Computed values

non-crystalline In-Ga-Zn oxide with In, Ga and Zn in a 1:3:2 molar ratio by DFT-r2SCAN (remark: a learned potential made the glass) -> percentage of Zn atoms with coordination number 3 2 %, percentage of Zn atoms with coordination number 4 78 %, percentage of Zn atoms with coordination number 5 20 %, percentage of Zn atoms with coordination number 6 1 %
non-crystalline In-Hf-Zn oxide with In, Hf and Zn in a 3:1:2 molar ratio by DFT-r2SCAN (remark: a learned potential made the glass; not checked against measurements) -> percentage of Zn atoms with coordination number 3 2 %, percentage of Zn atoms with coordination number 4 67 %, percentage of Zn atoms with coordination number 5 29 %, percentage of Zn atoms with coordination number 6 2 %
amorphous In-Ga-Zn oxide (In:Ga:Zn = 2:3:1) by DFT-r2SCAN (remark: a learned potential made the glass) -> percentage of Zn atoms with coordination number 3 2 %, percentage of Zn atoms with coordination number 4 66 %, percentage of Zn atoms with coordination number 5 31 %, percentage of Zn atoms with coordination number 6 1 %